DFT results

We ran PET-OMat-S (machine-learned potential) on CrW6Mo2 (Immm) and found that its Voigt–Reuss–Hill shear modulus is 130.4 GPa, its E_VRH is 338.1 GPa, its highest phonon frequency at q = 0 for the cell used in the calculation is 264.6 cm^-1, its ΔH_mix relative to Mo8Cr (I4/mmm) and W8Cr (I4/mmm) is -8.295 meV atom⁻¹, its Poisson's ratio (Voigt–Reuss–Hill average) is 0.296 and its isotropic aggregate V_P is 5.320 km s⁻¹.